Simulation summary

[ωB97M-V//r2SCAN+rVV10] amorphous Ta2O5 with 4.7 OH per nm², reaction O-H* + HfCl4 → O-HfCl3* + HCl at a full inhibitor layer of bis(dimethylamino)dimethylsilane (bound by SiMe2(NMe2)2 + H* → SiC4H12N* + C2H7N; 3.1 per nm²), 1.27 nm² cell (remark: not checked against measurements; an unconfirmed saddle; one patch of a glass that a learned potential made; the slab has a lower form): ΔE‡ relative to the separated reactants = 0.59 eV, ΔE‡ (from the adsorbed state) = 1.07 eV, shift of the transition-state energy by the inhibitor, inhibited less uninhibited surface, each at its best site = 1.96 eV